[r2SCAN meta-GGA] GaZn₂AgSe₄ [Pm]: unit-cell edge length a = 6.748 Å, unit-cell parameter b = 3.999 Å, unit-cell edge length c = 7.108 Å
[B3PW91] In3Ga3NP4As [P1]: calculated band gap = 1.48 eV
[HSE06 hybrid DFT] TiW7 [P4/mmm], neutral O interstitial, 32-atom cell: average DOS within approximately ±0.4 eV of the Fermi level = 0.335 states/eV per atom
[rev-vdW-DF2] HgTl₂Se₂(010) surface [Pbam], 17.1 Å thick: CBM depth below vacuum = 4.39 eV
[rev-vdW-DF2] 1T-tin(IV) selenide [P3̄m1], P_{Se}, 1 in every 18 substituted: calculated energy separation between the highest filled and lowest empty states = 0.000 eV
[DFT (PBEsol)] Ca6AuSb2 [P-62m] (remark: without LO-TO splitting): maximum zone-center phonon frequency (no LO-TO splitting) = 229 cm⁻¹
[HSE06 hybrid DFT] GaBiO₃ [Cm]: electron effective mass = 0.38 m₀
[MACE-MPA-0 (machine-learned potential)] CoNi3Al4 [C2/m], Pt substituting for Co, 1 in 4: energy of substitution = -0.60 eV